bare Ge(001)-(2×1) surface, biaxial strain −3.0%, neutral Al atom on Ge's site, A = 1.20 nm² per surface cell by r2SCAN+rVV10 -> mean distance from aluminum in the sixth atomic layer to its bonded host neighbours 2.42 Å, mean Al–host bond length in the ninth atomic layer 2.42 Å
gaseous ScCl3(NH3), name: amminetrichloroscandium by binary-encounter-Bethe (BEB) theory on G0W0 levels//ωB97X-D3(BJ) (remark: not checked against measurements) -> peak value of the total electron ionisation cross-section Q_ion 17.1 Å², electron energy at the ionization cross section maximum 70 eV